DFT results

formula  symmetry  method  result
TlMnGe2Cl8  P-1, triclinic  r²SCAN+U+rVV10  nearest-neighbour bond length d(Ge–Cl) 2.26 Å; nearest-neighbour bond length d(Mn–Cl) 2.27 Å; nearest-neighbour bond length d(Tl–Cl) 3.26 Å
La2ZrZn  P4mm, tetragonal  r²SCAN  nearest-neighbour bond length d(Zr–Zn) 2.86 Å; nearest-neighbour bond length d(La–Zn) 3.27 Å; nearest-neighbour bond length d(La–Zr) 3.45 Å
HfZrTi  P6_3/mmc, hexagonal  r²SCAN  nearest-neighbour bond length d(Zr–Ti) 2.81 Å; d_NN(Hf–Hf) 3.05 Å
Rb2KNpF8  I-4m2, tetragonal  r²SCAN  nearest-neighbour bond length d(Np–F) 2.19 Å; nearest-neighbour bond length d(K–F) 2.75 Å; nearest-neighbour bond length d(Rb–F) 2.78 Å
Ti4PdC2  Cmcm  r²SCAN  nearest-neighbour bond length d(Ti–C) 2.11 Å; nearest-neighbour bond length d(Ti–Pd) 2.51 Å
Eu2SI  R-3m, rhombohedral  r²SCAN+rVV10  nearest-neighbour bond length d(Eu–S) 2.87 Å; nearest-neighbour bond length d(Eu–I) 3.32 Å
C7H7ClO2S  P2_1/c, monoclinic  r²SCAN+rVV10  nearest-neighbour bond length d(C–H) 1.08 Å; nearest-neighbour bond length d(C–O) 1.36 Å; nearest-neighbour bond length d(C–S) 1.71 Å; nearest-neighbour bond length d(C–Cl) 1.80 Å
Au  Im-3m, cubic  r²SCAN  d_NN(Au–Au) 2.84 Å